Computed values

optB88-vdW//r²SCAN+rVV10 run on non-crystalline Si3N4 with 4.3 surface NH2 and 4.3 surface NH per square nanometer, reaction N-H* + Si2H6 → N-SiH2(SiH3)* + H2, supercell area of 1.16 nm² (remark: not checked against measurements; its edge-sharing tetrahedra may be unusually reactive; one patch of a glass that a learned potential made; the slab has a lower form) finished: reaction energy (from the separated reactants to the adsorbed products) = -0.82 eV, reaction energy (from the separated reactants to the separated products) = -0.74 eV, desorption energy of the gaseous product = 0.08 eV
HSE06 run on an adatom of B on free-standing monolayer 2H-WSe2 (remark: the same atoms are lower as another defect; a charge is only barely stable; such values missed their lab check) finished: transition level above valence band (0/-1) = 1.98 eV, transition level below conduction band (0/-1) = 0.09 eV, transition level relative to the vacuum level (0/-1) = -3.49 eV